Simulation summary

2H-WSSe, 2D sheet, 2 ML by rev-vdW-DF2 (remark: doubtful) → E$_{vac}$ − E$_{VBM}$ 4.4 eV
CsBi2 [Fd-3m], Pb substituting for Bi, 1 in 16 by PBEsol → a 9.620 Å, doped-site bond distance d$_{avg}$, averaged over the 6 nearest neighbours 3.384 Å, change in average atomic volume -0.038 %
Ge$_{7}$C [P3m1], neutral vacant C site, supercell size: 32 atoms by LDA → density of states within about 0.4 eV of the Fermi energy 0.168 states/eV per atom
AlGaNAs(11$\bar{2}$0) surface [P3m1], 5.4 Å thick film by PW91 (remark: doubtful: it includes the strain energy of another functional's geometry) → surface formation energy 0.4 J/m²